DFT results

Within DFT-HSE06, Pd at an interstitial site (Pd_i) in cubic BN is found to have a r_min(Pd–N), charge state q = +3 of 1.88 angstrom, a r_min(Pd–B), charge state q = +2 of 1.89 angstrom, a r_min(Pd–B), charge state q = 0 of 1.87 angstrom and a r_min(Pd–B), charge state q = -2 of 1.75 angstrom.
Pd at an interstitial site (Pd_i) in monoclinic GaAl7N8 (Cm, no. 8) (an ordered alloy) was studied in DD-RSH-CAM, where its r_min(Pd–N), charge state q = +4 equals 2.05 angstrom, its r_min(Pd–N), charge state q = +3 equals 2.11 angstrom, its r_min(Pd–N), charge state q = +2 equals 2.09 angstrom, its r_min(Pd–N), charge state q = +1 equals 2.03 angstrom, its r_min(Pd–N), charge state q = 0 equals 2.03 angstrom and its r_min(Pd–N), charge state q = -2 equals 2.00 angstrom.